DFT results

compound & space group & system & method & remark & result \\
\hline
Sb₂Fe₂P₃Cl₃ & No. 25 & - & DFT (PBE) & - & density of states within about 0.2 eV of the Fermi energy 0.591 states/eV per atom; spin polarisation near the Fermi level -31.87 %; largest local magnetic moment (spin contribution) 2.775 Bohr magnetons \\
B2 WMo & No. 221 & ε_[111] = -3%, uniaxial & r2SCAN meta-GGA & - & density of states within about 0.2 eV of the Fermi energy 0.477 states/eV per atom; E(ε) − E(0) 17.39 meV atom⁻¹; σ (uniaxial, tension positive) -12.14 GPa \\
gamma′-Fe4C & Pm-3m & - & LDA (VWN) & - & density of states within about 0.2 eV of the Fermi energy 1.052 states/eV per atom; spin polarisation near the Fermi level -71.81 %; largest local magnetic moment (spin contribution) 2.923 Bohr magnetons \\
ZrHfN2 & P4/mmm & - & r2SCAN meta-GGA & - & density of states within about 0.2 eV of the Fermi energy 0.299 states/eV per atom; average band velocity magnitude at EF 10.54 10⁵ m/s; shear modulus (VRH average) 163.7 GPa; VRH-averaged elastic modulus E 409.4 GPa; elastic stiffness constant C11 487.9 GPa; elastic stiffness constant C12 222.6 GPa \\
LiSi₂ & No. 164 & - & WC & - & density of states within about 0.2 eV of the Fermi energy 0.391 states/eV per atom; average band velocity magnitude at EF 5.593 10⁵ m/s \\
Pb₂NI & No. 166 & - & BLYP & - & density of states within about 0.2 eV of the Fermi energy 0.113 states/eV per atom \\
PdCuAl₄ & No. 123 & - & SCAN & - & density of states within about 0.2 eV of the Fermi energy 0.328 states/eV per atom \\
A15 V₃Ga & - & - & DFT (PBE) & - & density of states within about 0.2 eV of the Fermi energy 1.782 states/eV per atom; spin polarisation near the Fermi level -5.59 %; largest local magnetic moment (spin contribution) 0.202 Bohr magnetons; ΔE (vs. P63/mmc phase) -76.51 meV atom⁻¹ \\
Mn₂CuCoGe₂ & No. 187 & - & DFT (PBEsol) & - & density of states within about 0.2 eV of the Fermi energy 0.724 states/eV per atom; spin polarisation near the Fermi level -14.27 %; largest local magnetic moment (spin contribution) 2.816 Bohr magnetons \\
Co₂Ni₂Cu & No. 166 & - & r2SCAN meta-GGA & - & density of states within about 0.2 eV of the Fermi energy 0.899 states/eV per atom; spin polarisation near the Fermi level -70.34 %; largest local magnetic moment (spin contribution) 1.945 Bohr magnetons \\
Bi₃Se₂S & No. 164 & - & SCAN & doubtful & density of states within about 0.2 eV of the Fermi energy 0.466 states/eV per atom \\
ZrNbCN & P4/mmm & +0.5% biaxial strain in the (001) plane & LDA (VWN) & - & density of states within about 0.2 eV of the Fermi energy 0.363 states/eV per atom; average band velocity magnitude at EF 7.793 10⁵ m/s \\